{"formula": "hafnium oxide", "sg": "#29", "case": "Si-O pair (Si_Hf–Oᵢ), charge -1, spin 1/2, about C1 symmetry, nucleus: Hf with 7 O at 2.03 to 2.21 Å, 3.42 Å from the atom with the most spin", "xc": "PBEsol on HSE06 geometries", "remark": "this charge is never the stable one; the electron may be partly the host's own; the isotropic part lacks core polarization", "isotropic hyperfine coupling constant of ¹⁷⁷Hf [MHz]": -8.41, "dipolar ¹⁷⁷Hf hyperfine coupling constant T (A∥ = a_iso + 2T) [MHz]": 1.47}
{"formula": "interstitial boron at the coincidence interface joining Si-terminated NiSi₂(111) and Ta-terminated WC-type TaN(0001)", "case": "area per solute 0.88 nm², supercell with 7:12 surface cells, rotation angle 10.9°, in-plane strains in TaN of -1% and -1%", "xc": "RPBE", "remark": "the same calculation in r2SCAN missed its lab check; an idealized interface, with no sites tried inside the TaN; the fracture surfaces are metastable; the conductor would break within itself first; a host atom has crossed to the other face", "Rice-Wang change in work of separation per solute atom, solute on the NiSi₂ fracture surface (negative if embrittling) [eV]": 0.47}
{"formula": "solid Au(C12H27P)(C6H9) (C12H27P has SMILES CC(C)(C)P(C(C)(C)C)C(C)(C)C, C6H9 has SMILES [C-]#CC(C)(C)C)", "case": "molecular crystal, space group Pna21, 4 formula units per primitive cell", "xc": "r2SCAN+rVV10//rev-vdW-DF2", "remark": "the same calculation in rev-vdW-DF2 missed its lab check on differences between like compounds; melting and decomposition are ignored; a very soft mode may overstate the entropy and pressure", "log10 of the vapor pressure in Pa at 25 °C": -8.0, "log10 of the vapor pressure in Pa at 150 °C": -0.4, "log10 of the vapor pressure in Pa at 200 °C": 1.4, "log10 of the vapor pressure in Pa at 250 °C": 3.0, "sublimation temperature T_sub at a vapour pressure of 1 mmHg [K]": 494}
{"formula": "adsorbed H atom on the Si-terminated NbSi₂(101̄2) surface precovered with 9.1 Cl atoms/nm²", "case": "surface cell area 1.53 nm²", "xc": "r2SCAN+rVV10//rev-vdW-DF2", "remark": "the same calculation in rev-vdW-DF2 missed its lab check on clean surfaces; the surface itself rearranges; the layer rearranges into a lower form than its reference; the layer has a lower arrangement that the search missed; the search may have missed a lower arrangement of the layer; may include a further rebuilding of the surface", "formation energy E_f with respect to gaseous H₂ [eV]": -0.28, "adsorption energy difference from the bare surface (positive if weaker) [eV]": 0.26}
{"formula": "the second transition state in the aqueous cleavage of the Si-B bond of SiF3-BH3⁻ (a cluster model of boron-doped silicon) by HF2⁻", "case": "3 further explicit waters, etchant at 1 mol/L, associative path; at this point: H transfer", "xc": "B3LYP-D4/C-PCM", "remark": "continuum solvation is poor at so high a charge", "d(Si–B) for the bond to the leaving group [angstrom]": 2.021, "imaginary frequency magnitude [1/cm]": 974}
{"formula": "amorphous InGaZnO_x (In/Ga/Zn molar ratio 1/2/1)", "case": "O atom (bonded to 3 Ga; 3.77 Å from the defect) at an O vacancy with two H 2.2 and 4.7 Å away (charge +2; as one H on metal and a hydroxyl; the missing O was bonded to 2 In, 1 Ga and 1 Zn; the metals nearest to the vacant site are Zn at 2.0 Å, Ga at 2.1 Å, In at 2.5 Å, In at 2.9 Å and Ga at 3.2 Å)", "xc": "LAK on r2SCAN geometries", "remark": "such values missed their lab check; a learned potential made the glass", "¹⁷O NMR quadrupolar coupling parameter C_Q [MHz]": 4.67}
{"formula": "rutile (titanium dioxide)", "case": "Hg substitutional on Ti (HgTi), net spin moment: 1 μB for charge +1, 0 μB for charge 0", "xc": "DD-r2SCAN", "remark": "one charge is never the lowest (negative U); depends on the cell's size; the host also self-traps holes; such values missed their lab check", "vertical PL energy, valence band hole captured by the defect at q = 0 [eV]": 0.08, "vertical optical transition energy for hole ionization at q = +1 [eV]": 1.84}
{"formula": "the reaction CH2C(O)CHCO* → CH2C(CH)O* + CO* on Pt(111)", "xc": "optB88-vdW//rev-vdW-DF2", "remark": "the same calculation in rev-vdW-DF2 missed its lab check", "activation energy from the adsorbed reactant [eV]": 0.88}
{"formula": "a Ge vacancy near the interface of SiO2 on Si0.5Ge0.5(001) strained to Si", "case": "9.1 Å into the Si0.5Ge0.5 from interface 2, at a site bonded to 2 Ge + 2 Si", "xc": "HISS", "remark": "one site in one model; a nearby site is lower; a lower state of another sort isn't counted; not converged with the cell's size; the same calculation in HSE06 missed its lab check", "spacing of the (q/q−1) and (q+1/q) charge transition levels, U_eff = ε(q/q−1) − ε(q+1/q), at q = -1 [eV]": 0.46, "spacing of the (q/q−1) and (q+1/q) charge transition levels, U_eff = ε(q/q−1) − ε(q+1/q), at q = -2 [eV]": 0.43, "spacing of the (q/q−1) and (q+1/q) charge transition levels, U_eff = ε(q/q−1) − ε(q+1/q), at q = -3 [eV]": 0.40}
{"formula": "PtSSe-on-ZrS₂ heterobilayer at a fractional upper-layer shift of 1/6 of the long unit-cell diagonal from the AbC CaB registry, PtSSe ordered S-Pt-Se bottom to top", "case": "bottom-up stacking notation with anions in capitals, lattice-matched by strain, the AbC AbC registry lies at 1/3", "xc": "r2SCAN+rVV10", "remark": "not checked against measurements", "interlayer sliding energy measured from the AbC AbC registry [meV per unit cell]": 62.72, "perpendicular distance between facing atomic planes of neighbouring layers [angstrom]": 3.317, "electrostatic potential jump from the vacuum below to the vacuum above [mV]": 774.1}
{"formula": "NiAl", "sg": "Pm-3m", "case": "randomly placed Re atoms on Ni sites, 2.8 per 100 lattice sites, or 6% of the Ni sites", "xc": "LDA on PBEsol geometries", "density of states at the Fermi level [states/(eV atom)]": 0.41}
{"formula": "gaseous WCl5(AsH3)", "case": "name: (arsine)pentachlorotungsten", "xc": "G0W0@ωB97X-D3(BJ)//ωB97X-D3(BJ)", "remark": "not checked against measurements", "IE of occupied level 7, numbered from the top with degenerate levels merged [eV]": 12.8, "IE of occupied level 8, numbered from the top with degenerate levels merged [eV]": 13.1, "IE of occupied level 9, numbered from the top with degenerate levels merged [eV]": 13.4, "IE of occupied level 10, numbered from the top with degenerate levels merged [eV]": 13.7, "IE of occupied level 11, numbered from the top with degenerate levels merged [eV]": 13.9, "IE of occupied level 12, numbered from the top with degenerate levels merged [eV]": 14.3}
{"formula": "the aqueous cleavage of the Si-N bond of SiF3-N(SiH3)2 (a cluster model of silicon nitride) by HF", "case": "1 further explicit water, etchant at 1 mol/L, associative path", "xc": "LC-ωPBE-D3(BJ)/SMD//B3LYP-D4", "remark": "this method missed its lab check; the change with temperature is unreliable; ωB97M-V's Si-N barriers are far below those from measured etch rates", "decadic logarithm of the Eyring–Polanyi rate per bond in s⁻¹ at 80 °C with etchant at 1 mol dm⁻³": 2.1}
{"formula": "ZnO (P63mc) with P on 6.25% of the Zn sites (2.6×10²¹ cm⁻³)", "case": "periodic array of neutral dopants, at the undoped r2SCAN lattice, site symmetry m, no spin-orbit coupling", "xc": "LAK on r2SCAN geometries", "remark": "not checked against measurements", "change in energy on doping of the lowest level arising from the conduction band edge splitting [eV]": -1.768, "spectral weight of the lowest level of the split conduction band edge [%]": 9, "ΔE of the second-lowest split CBM level (doped minus undoped) [eV]": 0.524, "unfolded spectral weight of the second-lowest component of the split conduction band minimum [%]": 71}
{"formula": "clean RuAl(110) surface", "case": "ordered monolayer of the phosphonic acid C4H11O3P (R-PO(OH)2 → RPO3* + H2, R = butyl)", "xc": "optB88-vdW on rev-vdW-DF2 geometries", "remark": "this kind of calculation missed its lab check; r2SCAN+rVV10's magnetism here may be an artefact; at one density or more, the molecules pull a cation off the surface, and may etch it", "more stable of the coverages 3.19 and 3.99 by energy per molecule [molecules/nm²]": 3.19}
{"formula": "clean Ta(110) surface", "case": "Si atom (in F3Si; bonded to 3 F, and to Ta of the surface) of reacted SiF4 (split into F3Si (on Ta) and F (on Ta)), θ = 0.81 nm⁻²", "xc": "PBEsol ΔSCF on r2SCAN+rVV10 geometries", "remark": "its lab check passed, but had no case like this; other products may be lower", "Si 2p3/2 BE (vs. EF, one-point calibration to experiment) [eV]": 101.69}